compound	space group	system	experiment	method	remark	result
Rb2TiWN4	I-4	-	-	HSE	-	calculated minimum direct energy gap 2.819 eV
Ag15 Cl3 P4 S16	I-43d	-	-	GGA-PBEsol	-	calculated minimum direct energy gap 1.310 eV
S1 Te3 Zn4	Amm2	-	-	HSE	-	calculated minimum direct energy gap 1.571 eV
antiperovskite Ca3SnO	Pm-3m	-1.5% uniaxial strain along [111]	-	r²SCAN	doubtful: the gap is so narrow that the bands may be crossed or inverted	calculated minimum direct energy gap 0.119 eV
Ba1 Se4 Sr1 Tl4	P2/m	at the lattice parameters of BaSrTl4S4	-	revM06	-	calculated minimum direct energy gap 3.055 eV
KSeO4	P-1	-	-	RS-DDH	-	calculated minimum direct energy gap 7.527 eV
Ac1 Cs1 Se2	P63/mmc	-	-	r²SCAN	-	calculated minimum direct energy gap 3.001 eV
Cd1 I2	-	two-dimensional (2D) nanosheet	-	HSE	-	calculated minimum direct energy gap 3.660 eV
C2H4N2S2	P21/c	at 3 GPa	-	evGW@r2SCAN	-	calculated minimum direct energy gap 4.388 eV
Hf1 S3 Se1 Ti1	Cm	at the lattice parameters of HfZrS3Se	-	HSE06+D3(BJ)	-	calculated minimum direct energy gap 1.204 eV
Br2 Cl1 Cs2 I1 Ni1	Pm	-	-	RS-DDH	-	calculated minimum direct energy gap 4.505 eV
C10H8Br2F2N2Pt	P-1	at 0.5 GPa	-	HSEsol	-	calculated minimum direct energy gap 3.403 eV
Br3 In1 K1	R3	at the lattice parameters of KInCl3	-	HSE	-	calculated minimum direct energy gap 2.163 eV; mh* (harmonic average over directions) 0.883 m0
Ca1 Cs2 Mg2 Te4	C2/m	-	-	HSE	-	calculated minimum direct energy gap 2.995 eV
PbFCl-type CaFCl	-	(001)-plane biaxial strain: -2.4%	-	HSE	-	calculated minimum direct energy gap 7.296 eV
CuAu-ordered InGaP2	P-4m2	-	Ga0.5In0.5P (alloy, F-43m): band gap = 1.98 eV	HSE03	-	calculated minimum direct energy gap 1.607 eV